copper [#225], random substitution of copper by germanium, 12.0 per 100 lattice sites
functional: PBEsol
density of states at the Fermi level: 0.30 states/(eV atom)

the gas-phase dissociative ionization e⁻ + SeMe(tBu) → SeMe + tBu⁺ + 2 e⁻
functional: PBE0-D3(BJ)//ωB97X-D3(BJ)
remark: not checked against measurements
thermochemical threshold energy at 0 K: 9.09 eV

cubic yttria [#206], chlorine on the oxygen site, charge -1, spin 1, about C1 symmetry, nucleus: Y with 6 O at 2.23 to 2.38 Å, 3.47 Å from the atom with the most spin
functional: HSE06
remark: hardly checked against measurements for such a metal; the orbital term is left out, and may be large; the isotropic part lacks core polarization
principal ⁸⁹Y hyperfine value (smallest in size): -7.17 MHz
principal ⁸⁹Y hyperfine value (middle in size): -7.50 MHz
principal ⁸⁹Y hyperfine value (largest in size): -11.1 MHz

H adatoms on the ferromagnetic Ni(111) face, the most weakly bound atom of an adsorbed layer of 14.7 H atoms/nm² (7 per cell), with the others left on the surface, most stable site
functional: rev-vdW-DF2
largest displacement of a host atom (in the cell, from all its H atoms together): 0.08 Å
strain energy of the host lattice (in the cell, from all its H atoms together): 0.07 eV